First-principles data

PBEsol run on CaMnSbH (P4/nmm) (remark: not the ground state) finished: magnetization M = 0.5 Bohr magnetons per atom
r²SCAN run on PtTmSb (F-43m, #216) finished: magnetization M = 0.6 Bohr magnetons per atom
r²SCAN run on Ta4V2FeRu (P4/mmm), 2 + 2 superlattice (remark: doubtful) finished: magnetization M = 0.0 Bohr magnetons per atom
PBEsol+SOC run on GaMnSm (P4/nmm, #129) finished: magnetization M = 2.9 Bohr magnetons per atom
LDA run on PbTi₃ (Pm-3n, #223) finished: magnetization M = 0.0 Bohr magnetons per atom
PBEsol run on NiCuU₂P₄ (P-4m2, #115), m/n superlattice, m = 1, n = 1 finished: magnetization M = 0.4 Bohr magnetons per atom
LDA run on CrFeSi2 (Fm-3m) finished: magnetization M = 0.0 Bohr magnetons per atom
PBEsol+SOC run on MnFeIr4Co2 (Pmmm), 1 + 1 superlattice finished: magnetization M = 0.6 Bohr magnetons per atom
LDA run on Co₄AlNb (Pmma, #51), m/n superlattice, m = 2, n = 2 finished: magnetization M = 0.2 Bohr magnetons per atom
PBEsol run on Cr2Co2AlGa (Amm2), 1 + 1 superlattice finished: magnetization M = 0.0 Bohr magnetons per atom
SCAN run on CuCo₄Nb (F-43m, #216) finished: magnetization M = 0.9 Bohr magnetons per atom
BEEF-vdW run on MnCuNaSe₂ (P3m1, #156) finished: magnetization M = 1.0 Bohr magnetons per atom